Computed values

Within HISS, orthorhombic cesium lead bromide (+0.8% strain applied along the [001] axis) is found to have a calculated band gap of 4.02 eV.
C54 titanium disilicide (space group Fddd, #70) (+2.4% strain applied along the [100] axis) was studied in hybrid DFT (HSE06), where its calculated band gap equals 0.00 eV. Measurements on unstrained TiSi2 (face-centred orthorhombic, Fddd) find a band gap of 0 eV (a metal, no gap).
Within DD-RSH-CAM, Cs2FrI3Br6 (space group C2/m, #12) is found to have a calculated band gap of 4.07 eV.
Within PBEsol+U, SnPb2Cd2S5 (space group R3m, #160) (lattice parameters set to Mg2Pb2SnS5 values) is found to have a calculated band gap of 0.39 eV.